Calculated properties

binary-encounter-Bethe (BEB) theory on Hartree-Fock orbitals with an ωB97M-V threshold predicts that gaseous SeH(NMe2) (name: (dimethylamido)hydridoselenium) (remark: not checked against measurements) has a total electron-impact ionization cross section at 10 eV of 0.313 Å² and a total electron-impact ionization cross section at 12 eV of 1.06 Å².
binary-encounter-Bethe (BEB) theory on G0W0 levels//ωB97X-D3(BJ) gives gaseous SeH(tBu) (name: (tert-butyl)hydridoselenium) (remark: not checked against measurements) a total electron-impact ionization cross section at 10 eV of 0.362 Å², a total electron-impact ionization cross section at 12 eV of 1.05 Å², a total electron-impact ionization cross section at 15 eV of 2.92 Å², a total electron-impact ionization cross section at 20 eV of 6.81 Å², a total electron-impact ionization cross section at 30 eV of 12.2 Å² and a total electron-impact ionization cross section at 50 eV of 16.1 Å².